DFT results

α-quartz silicon(IV) oxide in #154, pair made of interstitial O and interstitial O, charge 0, spin 1, about C1 symmetry, nucleus: O with 2 Si at 1.62 Å, 2.78 Å from the atom with the most spin by r2SCAN on HSE06 geometries => ¹⁷O quadrupole coupling constant -5.40 MHz, Voronoi atomic spin population ρ 0.006 electrons
m-hafnium(IV) oxide, Ni on the Hf site, charge -2, spin 1, about C1 symmetry, nucleus: O with 3 Hf at 2.10 to 2.19 Å and 1 Ni at 2.20 Å, 2.2 Å from the atom with the most spin by r2SCAN on HSE06 geometries => ¹⁷O quadrupole coupling constant -1.28 MHz, Voronoi atomic spin population ρ 0.033 electrons